DFT results

| formula | case | theory | remark | log10 of the rate constant in s⁻¹ for reaction from the adsorbed state at 25 °C | log10 of the rate constant in s⁻¹ for reaction from the adsorbed state at 250 °C |
|---|---|---|---|---|---|
| amorphous SiO2 with 1.4 × 10¹⁴ free OH groups/cm² | etch step (*O)2SiF2 + HF(g) → (*O)SiF3 + *OH (HF breaking the Si-O back bond, with a neighbouring group of the surface as the proton's relay; once the site has reacted with 1 HF), at the Si atom initially bonded to two F (1.58, 1.58 Å) and two O (1.59, 1.60 Å), 1.60 Å bond cleaved, 1.45 nm² surface cell | transition-state theory on HSE06-D3(BJ)//r2SCAN+rVV10 with a ωB97M-V cluster correction | r2SCAN+rVV10 missed its lab check on barriers; in some methods the barrier is that of a needless saddle; one patch of a glass that a learned potential made; one site of one small amorphous model; other bonds change too; the surface is metastable, as it has a lower form | -10.9 | -0.7 |